Calculated properties

We ran r²SCAN on Si at the Sc site in the (111)-oriented Al3Sc/TiN coincidence-lattice interface with Ti-terminated TiN (Γ = 1/0.87 atoms/nm², 1:4 interface supercell, twisted by 0°, TiN lattice strained -3.4% and -3.4%) (remark: this method missed its lab check; an idealized interface, with no sites tried inside the TiN; the conductor would break within itself first) and found that its solute-induced change in the work of separation per solute atom in the Rice-Wang model, solute on the TiN side after fracture (negative = embrittling) is 0.67 eV and its change in ideal work of separation per unit area on solute segregation, solute remaining on the TiN surface is 0.12 J m⁻².
When Si_Ir at the Σ3 (111)[1-10] STGB in CsCl-type IrAl (one segregated atom for every 0.62 nm² of boundary) is calculated with RPBE (remark: not checked against measurements; the fracture surfaces are metastable), the free-surface minus interface segregation energy per solute atom (Rice-Wang, negative = embrittling), with the most stable site on either fracture surface is -1.93 eV.
We ran RPBE on Cu segregant at the O-terminated Rh(111)/SiO2(0001) coincidence interface (SiO2 as α-quartz) (Γ = 1/0.81 atoms/nm², 13:4 interface supercell, twisted by 13.9°, SiO2 lattice strained -1.5% and -1.5%) (remark: the same calculation in r2SCAN missed its lab check; an idealized interface, with no sites tried inside the SiO2; the fracture surfaces are metastable; the bare oxygen-rich face may have a lower form) and found that its change in Griffith work of interfacial separation per solute atom (Rice-Wang, negative if embrittling), solute on the rhodium fracture surface is -0.50 eV.
We ran RPBE on As on the Si site at the (103)[010] symmetric tilt grain boundary in C11b WSi2 (one segregated atom for every 1.00 nm² of boundary) (remark: not checked against measurements) and found that its Rice-Wang change in work of separation per solute atom, solute left in its as-cleaved position (negative if embrittling) is -1.05 eV.